Compound & Space group & Theory & Result \\
\hline
O2Si & C2/m, #12 & r2SCAN + spin-orbit coupling & valence-band spin splitting Δ_v 0.00 meV; α (VB spin splitting) 0.00 eV Å; SOC-induced conduction-band spin splitting 0.00 meV; spin-splitting coefficient α_CB 0.00 eV Å \\
Rh3Sn2Ti2 & R3m, #160 & r²SCAN & shear modulus G 23.8 GPa; Young's modulus 68.2 GPa; Poisson's ratio (μ) 0.43; ρ 8.92 g/cc; bulk modulus of elasticity 171 GPa; universal anisotropy index A^U 38 \\
O2PuTeY & I4mm, #107 & r²SCAN & formation energy from the elements -3.08 eV/atom \\
Fe2GdGeP & I4mm, #107 & r²SCAN & plasma frequency 2.02 eV; Fermi velocity v_F (rms) 2.45 ×10⁵ m/s; ρ_0 × λ 35.0 ×10⁻¹⁶ Ω m²; ω_p,min 1.69 eV; ħω_p (max) 2.55 eV; electrical resistivity times electron mean free path (ρ·λ) for transport along the best axis 25.4 ×10⁻¹⁶ Ω m² \\
C13H7ClF3NO2S & P-1, #2 & r2SCAN+rVV10 & volume per atom 11.0 A^3/atom \\
Ag3RhY4 & P4/mmm, #123 & r²SCAN & absorption cross section per particle volume (C_abs/V) for a small sphere immersed in water, 400 to 700 nm 31 μm²/μm³; absorption cross section per particle volume (C_abs/V) for a small sphere immersed in water, 700 to 1350 nm 8.1 μm²/μm³ \\
Cs2Pd2Se4U & C2/m, #12 & r2SCAN+rVV10 & mean Bader charge on cesium atoms 0.76 e; mean Bader charge on palladium atoms 0.00 e; mean Bader charge on uranium atoms 1.93 e; mean Bader charge on selenium atoms -0.86 e \\
ZrFeRhAl & F-43m & HSE06 & computed electronic band gap 0.69 eV \\
Sc3NiIn & P63/mmc & r²SCAN & interband ε_2 at 0.5 eV 47; interband ε_2 at 0.75 eV 39; interband ε_2 at 1 eV 32; interband ε_2 at 1.25 eV 23; interband ε_2 at 1.5 eV 23; interband ε_2 at 2 eV 20 \\
CoO6OsYb2 & P-1, #2 & HSE06 & computed electronic band gap 0.82 eV \\
Ba3Ge4Mg7 & C2/m, #12 & r²SCAN & Re ε_r at 633 nm wavelength 6.2; imaginary part of the dielectric function at 633 nm 19 \\
CaGaInIr & C2/m, #12 & r²SCAN & iridium 5d occupation number per atom 8.3; Ir 5d-band center vs. E_F (occupied states) -2.46 eV; indium 5s occupation number per atom 1.2; In 5s-band center vs. E_F (occupied states) -5.74 eV; indium 5p occupation number per atom 2.3; In 5p-band center vs. E_F (occupied states) -3.00 eV \\
NbTa5 & Cmmm, #65 & r²SCAN & volume per atom 18.1 A^3/atom \\
Nd2O7Si2 & P2_1/c, #14 & r²SCAN & energy separation between the two highest valence bands 0.00 eV \\
AlCuNi4 & P-1, #2 & r²SCAN & plasma frequency 4.35 eV; Fermi velocity v_F (rms) 3.21 ×10⁵ m/s; ρ_0 × λ 10.6 ×10⁻¹⁶ Ω m²; ω_p,min 4.13 eV; ħω_p (max) 4.61 eV; electrical resistivity times electron mean free path (ρ·λ) for transport along the best axis 9.56 ×10⁻¹⁶ Ω m² \\
GdYI6 & C2 & r2SCAN+rVV10 & mean Bader charge on gadolinium atoms 1.88 e; mean Bader charge on yttrium atoms 1.97 e; mean Bader charge on iodine atoms -0.64 e \\